{"compound": "PtCu2Al2", "space_group": "C2/m", "system": "(001) surface, 8.9 Å film", "method": "DFT-PBEsol", "density of states within about 0.2 eV of the Fermi level [states/eV per atom]": 0.323}
{"compound": "monoclinic SnTiS₄", "space_group": "P2/m, no. 10", "system": "two-dimensional structure, 4L", "method": "PBE+D3(BJ)", "cleavage energy [J/m2]": 0.4}